compound, symmetry, system, functional, remark, result
Cs2PtSb2 (cesium platinum antimonide), Cmcm, -, r²SCAN and r²SCAN+rVV10, -, electronic part of the relative permittivity (εel) 8.26; ionic contribution to the dielectric constant 4.49; optical index n 2.87; birefringence magnitude 0.615; below-bandgap Fresnel reflectance 0.234; electronic polarizability volume 32.4 Å³ per formula unit
Cd4TeSe2S, I-42m, -, r²SCAN+rVV10, -, average on-site force constant of Cd 87 N/m; average on-site force constant of Te 114 N/m; average on-site force constant of Se 116 N/m; average on-site force constant of S 122 N/m
Th(NO3)2(OH)2·2H2O, C2/c, electrons, HSE06 + SOC, "The electrons are so heavy that they may hop rather than move in bands, which the calculation assumes", largest ratio of power factor to scattering time at room temperature 6.3 ×10¹⁰ W/(m K² s); largest ratio of power factor to scattering time at 600 K 8.0 ×10¹⁰ W/(m K² s); largest ratio of power factor to scattering time at 900 K 8.2 ×10¹⁰ W/(m K² s)
AgHg2InS4 (silver mercury indium sulfide), Cm, -, r²SCAN + SOC, "The undoped crystal's own electrons and holes change the coefficient by 10 μV/K or more up to 10¹⁹ per cm³ at 300 K, up to 10²⁰ at 600 K and up to 10²⁰ at 900 K, and the second set's often at heavier doping and lower temperature too. Those values, of which some even have their sign reversed, hang on the gap, and on giving electrons and holes the same relaxation time. r2SCAN usually makes a gap too narrow. HSE06 gives these bands a gap of 0.68 eV", intrinsic thermopower at room temperature with a scattering rate proportional to the density of states -112 uV/K; intrinsic thermopower at 600 K with a scattering rate proportional to the density of states -71 uV/K; intrinsic thermopower at 900 K with a scattering rate proportional to the density of states -60 uV/K
Cu2Ga2TeS3, C2, -, r²SCAN, -, average phonon frequency of the Cu atoms 117 cm⁻¹; average phonon frequency of the Ga atoms 174 cm⁻¹; average phonon frequency of the Te atoms 130 cm⁻¹; average phonon frequency of the S atoms 269 cm⁻¹
InAlSb2, P-4m2, at 300 K, r²SCAN+rVV10, -, cubic-to-harmonic force ratio in percent at classical thermal displacements 17; percent 4-phonon contribution to τ⁻¹ of heat-carrying phonons 17; percent of lattice heat conduction due to interband phonon tunneling 0.00
CuRuF7 (copper ruthenium fluoride), Imma, -, HSE, -, electronic part of the relative permittivity (εel) 2.45; optical index n 1.56; birefringence magnitude 0.050; below-bandgap Fresnel reflectance 0.048; electronic polarizability volume 10.3 Å³ per formula unit
Pr-Ag-Sn compound PrAgSn, P63mc, -, r²SCAN + SOC, "The undoped crystal's own electrons and holes change the coefficient by 10 μV/K or more up to 10²⁰ per cm³ at 300 K, up to 10²⁰ at 600 K and up to 10²⁰ at 900 K, and the second set's often at heavier doping and lower temperature too. Those values, of which some even have their sign reversed, hang on the overlap, and on giving electrons and holes the same relaxation time. r2SCAN can close a real gap. In the DFT code and without spin-orbit coupling, HSE06 gives these bands no gap", ratio of electrical conductivity to relaxation time at room temperature without doping 48 ×10¹⁸ per Ω m s; ratio of electrical conductivity to relaxation time at 600 K without doping 49 ×10¹⁸ per Ω m s; ratio of electrical conductivity to relaxation time at 900 K without doping 51 ×10¹⁸ per Ω m s